Simulation summary

Compound & System & Functional & Remark & Result & measured \\
\hline
interface between Cu(001) and Al$_2$O$_3$(01$\bar{1}$2) (corundum structure) & - & r2SCAN+rVV10 & this method failed a lab check: a work of adhesion's change between two substrates & work of separation (WoS) 1.16 J/m2; metal–substrate work of adhesion W$_a$ (not exceeding 2σ_metal) 1.16 J/m2; Young's contact angle 115 ° & Cu on Al2O3 (α): work of adhesion 0.475 J/m² (solid metal, hydrogen atmosphere, high temperature, contact angle) \\
YSb on AlN(0001) & - & r2SCAN with HSE06 band edges & this method failed its lab check & n-type Schottky barrier height 2.43 eV; p-type Schottky barrier height 3.18 eV & - \\
amorphous Hf$_{0.7}$B$_{0.3}$O$_{1.85}$ on a 4H-SiC substrate & - & r2SCAN with hybrid band edges & a learned potential made the glass & valence-band offset ΔE$_v$ (barrier for holes from the semiconductor into the insulator) 2.457 eV & - \\
PdSe(001) on top of Sr$_3$As$_4$(110) & - & r2SCAN+rVV10 with HSE06 band edges & - & E$_v$(film) - E$_v$(substrate) -0.01 eV; E$_c$(film) - E$_c$(substrate) -0.23 eV & - \\
PtSn on AlN(000-1) & - & r²SCAN & - & interface energy 2.19 J/m2 & - \\
Fm-3m SnTe(100) on Pm-3m BaZrO3(100) & - & r2SCAN+rVV10 & - & work of interfacial separation 0.62 J/m2; minimum interfacial distance 2.18 angstrom; interface dipole 1.17 eV & - \\
SrO(100) on top of Dy$_2$O$_3$(110) & - & r2SCAN+rVV10 with HSE06 band edges & 4f levels left out & E$_v$(film) - E$_v$(substrate) 0.71 eV; E$_c$(film) - E$_c$(substrate) -0.01 eV & - \\
ZnTe(100) on top of MgGeAs$_2$(001) & - & HSE & not checked against measurements & E$_v$(film) - E$_v$(substrate) 0.38 eV; E$_c$(film) - E$_c$(substrate) 0.90 eV & - \\
Pd/SiGe(110) stack & - & r²SCAN & - & interface energy -3.29 J/m2 & - \\
I-42d ZnSnSb2(100) on F-43m CdTe(100), fit 2 & - & HSE & not checked against measurements & E$_v$(film) - E$_v$(substrate) 1.07 eV; E$_c$(film) - E$_c$(substrate) 0.14 eV & - \\
VFe/6H-SiC(0001) stack & - & r2SCAN with HSE06 band edges & this method failed its lab check & n-type Schottky barrier height 1.27 eV; p-type Schottky barrier height 1.64 eV & - \\
P63mc ZnO(11-20) on I4/mmm RbAgO(101) & - & r2SCAN+rVV10 with HSE06 band edges & - & E$_v$(film) - E$_v$(substrate) -1.55 eV; E$_c$(film) - E$_c$(substrate) -1.91 eV & - \\
Lu5Si3 on Si(111), with segregated Zr & - & r²SCAN & - & interface energy 0.36 J/m2 & - \\
amorphous SmTaO$_4$ on a GaN substrate & - & r²SCAN & a learned potential made the glass & dielectric layer mass density 7.445 g/cm^3; gate dielectric optical permittivity ε$_{opt}$ 3.973 & - \\
gold contact on GaAs, Au(001)/GaAs(001), with selenium on the arsenic site at the interface & 1.56×10¹⁴/cm² & HSE & a coarse k-mesh; a lone dopant may differ; an idealized interface; the same calculation in r2SCAN failed its lab check on Si and Ge & ΔSBH for electrons (doped − undoped) -0.35 eV & - \\
P-3m1 TiSe2(0001) on Fm-3m Pd(111) & - & r2SCAN+rVV10 & - & work of interfacial separation 1.57 J/m2; minimum interfacial distance 2.38 angstrom; work function of the film minus that of the substrate 0.29 eV & - \\
ferroelectric orthorhombic HfO$_2$(100)/Zr$_3$GeO$_8$(001) interface & - & r2SCAN+rVV10 & - & work of interfacial separation 3.40 J/m2; minimum interfacial distance 2.13 angstrom; interface dipole 0.18 eV & - \\
CrN(100) on top of orthorhombic CaSnO$_3$(010) & - & r2SCAN+rVV10 with HSE06 band edges & - & E$_v$(film) - E$_v$(substrate) 2.75 eV; E$_c$(film) - E$_c$(substrate) 0.16 eV & - \\
ScGa/GaAs(110) stack & - & r2SCAN with HSE06 band edges & this method failed its lab check & n-type Schottky barrier height 0.40 eV; p-type Schottky barrier height 0.83 eV & - \\
interface between RuAl(110) and K-terminated KMgF$_3$(001) (cubic perovskite type) & - & r2SCAN+rVV10 with HSE06 band edges & the interface didn't stay intact & n-type Schottky barrier height 4.13 eV & - \\
InSe(0001) (P6̄m2)/LiCoO₂(101̄4) (R3̄m) & - & r2SCAN+rVV10 & - & work of interfacial separation 0.36 J/m2; minimum interfacial distance 2.97 angstrom; interface dipole 0.07 eV & - \\
P-3m1 Ge2As2Te5(0001) on P42/nmc ZrO2(101) & - & r2SCAN+rVV10 with HSE06 band edges & - & E$_v$(film) - E$_v$(substrate) 3.18 eV; E$_c$(film) - E$_c$(substrate) -2.06 eV & - \\
amorphous Hf$_{0.7}$Dy$_{0.3}$O$_{1.85}$ on a 4H-SiC substrate & - & r²SCAN & a learned potential made the glass & dielectric layer mass density 8.797 g/cm^3; gate dielectric optical permittivity ε$_{opt}$ 4.014 & - \\
Sc$_3$Si$_5$/AlGaSb$_2$(001) stack & - & r²SCAN & - & interface energy 0.31 J/m2 & - \\